Simulation summary

MgPS3F (R-3, no. 148)
functional: r²SCAN+rVV10
net spin moment: 0.0 μB per atom